Calculated properties

DFT (r2SCAN) predicts that Al2SeS2 [I41md] has a volume per atom of 24.6 A^3/atom.

r2SCAN+rVV10 gives the lithium cadmium indium sulfide LiCd2InS4 [No. 8] a volume per atom of 23.8 A^3/atom.

r2SCAN+D4 predicts that RhSbTe [No. 198] has a volume per atom of 22.1 A^3/atom.

HSE06+D3 gives the thallium magnesium fluoride Tl4Mg3F10 [No. 139] a volume per atom of 14.6 A^3/atom.